In₂SbSeS (P3̄m1) by HSE06 => computed band-gap energy 0.53 eV
Mo₄O₁₁ (R3̄m) by r²SCAN+rVV10 => theoretical density 4.20 g/cm^3, energy relative to competing phases 42 meV per atom, E_coh 5.77 eV/atom, total density of states (TDOS) at E_F 0.23 per eV per atom
Y2Sc6Hf3S9 (Cm) by r²SCAN => atomic volume 20.3 A^3/atom
Lu₂IrAl₃ (P6₃/mmc) by r²SCAN => total magnetic moment per atom 0.00 Bohr magnetons per atom
Ca₃CdO₄ (C2/m), Na_Ca by r²SCAN, against HSE06's band edges => deepest defect level measured from the nearest band edge 0.80 eV, acceptor transition level of the dopant relative to the valence-band maximum 0.80 eV
SrB₂O₃F₂ (P31m) by r²SCAN => theoretical density 4.12 g/cm^3, energy relative to competing phases 16 meV per atom, E_coh 6.24 eV/atom
Sr₂CaAlO₄F(211) surface (Ima2) by r²SCAN => surface formation energy 1.13 J/m2
AgZn₂₃O₂₄ (C2/m) by r²SCANh => heat of formation -1.49 eV/atom
Mn₂Fe(103) surface (I4/mmm) by RPBE (remark: relaxed again to a volume 11% smaller than its try's) => energy of nitrogen adsorption with the revised Perdew–Burke–Ernzerhof (RPBE) functional -1.39 eV
CrZn12 (Im-3), no spin by r²SCAN => computed band-gap energy 0.00 eV
Mg5Tl2In12Si5As4P20 (I-42m) by r²SCAN => computed minimum direct band gap 0.93 eV
Sr₂Ce₂O₅ (Cmcm) by r²SCANh (remark: the magnetic order is undecided) => total magnetic moment per atom 0.22 Bohr magnetons per atom